Simulation summary

vdW-DF-cx run on CsSi3BP4 (Pbcm) finished: density = 2.83 g/cm³, energy above competing phases = 45 meV/atom
r²SCAN run on Cu3AsSe4 (I-42m) finished: density = 5.64 g/cm³, energy above competing phases = -8 meV/atom, cohesive energy = 3.28 eV/atom, states at Fermi level = 0.25 per eV per atom [experimental value: density = 5.61 g/cm³]
r²SCAN run on Co2FeSi (Fm-3m) finished: density = 7.63 g/cm³, cohesive energy = 5.11 eV/atom, states at Fermi level = 0.167 per eV per atom
r²SCAN run on CoPt2 (R-3m) finished: density = 17.49 g/cm³, energy above competing phases = 53 meV/atom, cohesive energy = 5.46 eV/atom, states at Fermi level = 0.81 per eV per atom